Ti4Pt3NiGe4 [R3m, no. 160] (+3% (0001) biaxial strain, out-of-plane dimension fixed) was studied in DFT-PBEsol, where its harmonic average of the effective mass of holes over crystal directions equals 0.701 m₀, its elastic strain energy equals 32.47 meV atom⁻¹ and its average in-plane normal stress (+ tensile, − compressive) equals 9.925 GPa.
Within DFT (LDA), B2NP [P-6m2, no. 187] (external pressure of 1 GPa) is found to have a harmonic average of the effective mass of holes over crystal directions of 0.102 m₀.
RbSr2AsI2 [P-6m2] was studied in rSCAN, where its harmonic average of the effective mass of holes over crystal directions equals 0.963 m₀.
La2Y2Lu2O9 [P3m1, no. 156] (uniaxial [0001] strain of +2.4%) was studied in DFT-PBE (remark: doubtful), where its harmonic average of the effective mass of holes over crystal directions equals 3.232 m₀.
Within DFT (LDA), MgZnO2 [Cm, no. 8] (biaxially strained by -1% in the (010) plane) is found to have a harmonic average of the effective mass of holes over crystal directions of 0.855 m₀, an elastic strain energy of 1.272 meV atom⁻¹ and an average in-plane normal stress (+ tensile, − compressive) of -1.700 GPa.
Within GLLB-SC, a sheet of HfZrS4 (+3% in-plane uniaxial strain perpendicular to the shortest lattice vector) is found to have a harmonic average of the effective mass of holes over crystal directions of 0.317 m₀.
In5AlP6 [Cm, no. 8] (uniaxial [001] strain of -2%) was studied in DFT-PBEsol, where its harmonic average of the effective mass of holes over crystal directions equals 0.173 m₀, its elastic strain energy equals 2.938 meV atom⁻¹ and its axial stress under uniaxial loading (tensile positive) equals -1.916 GPa.
Within PBEsol+U, SrCaHf2O6 [P4/mmm, no. 123] (remark: doubtful) is found to have a harmonic average of the effective mass of holes over crystal directions of 1.232 m₀.
Within DFT-PBE, Sc2TaNbO8 [Immm] is found to have a harmonic average of the effective mass of holes over crystal directions of 2.108 m₀.
Within LDA+U, Li6CdO4 [P42/nmc, no. 137] (at the lattice parameters of Li6ZnO4) is found to have a harmonic average of the effective mass of holes over crystal directions of 1.715 m₀.
Within vdW-DF, M-YNbO4 (+2.25% uniaxial deformation along [001], cell otherwise fixed) is found to have a harmonic average of the effective mass of holes over crystal directions of 2.071 m₀, an elastic strain energy of 4.430 meV atom⁻¹ and an axial stress under uniaxial loading (tensile positive) of 4.787 GPa.
Within r²SCAN+rVV10, Ge4SSe3 [Pm, no. 6] is found to have a harmonic average of the effective mass of holes over crystal directions of 1.176 m₀.
Within MS2, BaPbSn2O6 [P4/mmm, no. 123] (remark: doubtful) is found to have a harmonic average of the effective mass of holes over crystal directions of 1.446 m₀.
Within DFT-PBE, GaS [R3m, no. 160] (uniaxial [0001] strain of +1.2%) is found to have a harmonic average of the effective mass of holes over crystal directions of 0.426 m₀.
Within DFT-PBE, HfSi3O8 [P2/m, no. 10] (at the lattice parameters of GeSi3O8) is found to have a harmonic average of the effective mass of holes over crystal directions of 1.579 m₀.
ZnLu2O4 [I4/mmm, no. 139] was studied in revPBE+D3(BJ), where its harmonic average of the effective mass of holes over crystal directions equals 0.699 m₀.
Within DFT-PBE, Sr2HfTiO6 [P4mm, no. 99] (remark: doubtful) is found to have a harmonic average of the effective mass of holes over crystal directions of 1.411 m₀.
Within DFT-PBEsol, ScCu2InO4 [C2/m, no. 12] (uniaxial [001] strain of +2%) (remark: doubtful) is found to have a harmonic average of the effective mass of holes over crystal directions of 3.682 m₀.
Within DFT (LDA), Al2PAs [P3m1, no. 156] is found to have a harmonic average of the effective mass of holes over crystal directions of 0.321 m₀, a Voigt–Reuss–Hill shear modulus of 44.20 GPa, a Hill Young's modulus EH of 112.5 GPa, an elastic tensor component C11 of 150.2 GPa and an elastic tensor component C12 of 53.45 GPa.
YScSi2O7 [C2, no. 5] (biaxially strained by +1.6% in the (100) plane) was studied in DFT-PBEsol (remark: doubtful), where its harmonic average of the effective mass of holes over crystal directions equals 3.087 m₀.
Within DFT (LDA), MgZnNBr [R3m, no. 160] (external pressure of 1 GPa) is found to have a harmonic average of the effective mass of holes over crystal directions of 0.670 m₀.
Sc2PbSnO6 [R3] was studied in DFT-PBEsol, where its harmonic average of the effective mass of holes over crystal directions equals 2.442 m₀, its Voigt–Reuss–Hill shear modulus equals 59.46 GPa, its Hill Young's modulus EH equals 157.2 GPa, its elastic tensor component C11 equals 255.0 GPa and its elastic tensor component C12 equals 129.5 GPa.
Within DFT (LDA), Ga4Al2P3Sb3 [P-4m2, no. 115] is found to have a harmonic average of the effective mass of holes over crystal directions of 0.122 m₀.
CdBiO2Cl [P21/m] (+1% uniaxial strain along [001], other dimensions held) was studied in PBE+D3 (remark: doubtful), where its harmonic average of the effective mass of holes over crystal directions equals 1.500 m₀.